{"formula": "LaAuS2", "sg": "C2/m", "case": "(010) surface, 9.2 Å film", "xc": "DFT (PBEsol)", "surface energy [J/m2]": 0.51}
{"formula": "triclinic intermetallic Mn2Fe7Co", "sg": "P1", "xc": "MACE-MPA-0 (machine-learned potential)", "remark": "doubtful", "energy of mixing ΔE_mix (reference states: MnFe4 and MnCo4, both in space group C2/m) [meV atom⁻¹]": -8.411}
{"formula": "hexagonal lanthanum copper oxide LaCuO2", "sg": "P6_3/mmc", "xc": "DFT (PBEsol)", "calculated width of the largest electronic gap close to EF [eV]": 2.429, "calculated gap between the highest occupied and lowest unoccupied levels [eV]": 2.429}
{"formula": "Pb2SnSTe2", "sg": "P3m1", "case": "Cu substituting for Pb (next to 6 Te), 1 in 8", "xc": "r2SCAN meta-GGA", "a-axis lattice constant [angstrom]": 4.446, "unit-cell parameter c [angstrom]": 10.89, "average bond length at the dopant site (6 nearest neighbors) [angstrom]": 2.932, "volume change per atom [%]": -0.201}
{"formula": "hexagonal LaH3O3", "sg": "P63/m", "case": "(0001) surface, 7.6 Å film", "xc": "HSE06 hybrid DFT", "VBM depth below vacuum [eV]": 6.62}
{"formula": "tetragonal rubidium magnesium antimonide RbMgSb", "sg": "P4/nmm", "case": "(100) face, 12.1 Å thick", "xc": "r2SCAN+D3(BJ)", "remark": "doubtful: it includes the strain energy of another functional's geometry", "surface energy [J/m2]": 0.55}
{"formula": "tetragonal intermetallic W2RhCo", "sg": "I4/mmm", "xc": "AM05", "DOS within ~0.4 eV of EF [states/eV per atom]": 0.631}
{"formula": "Ba2SnGe", "sg": "Amm2", "xc": "MACE-MPA-0 (machine-learned potential)", "modulus of rigidity (Hill average) [GPa]": 15.81, "Hill Young's modulus EH [GPa]": 40.85, "ν (Hill average)": 0.292, "longitudinal wave speed cL in a polycrystal [km s⁻¹]": 3.196, "vt (polycrystal) [km s⁻¹]": 1.732, "Debye temperature from elastic constants [K]": 173.1}